First-principles data

Task: estimate the PET-OMAD-S (machine-learned potential) result for ordered GaTe$_{0.75}$S$_{0.25}$ (space group #65).
Answer: volume 25.0 Å³ per atom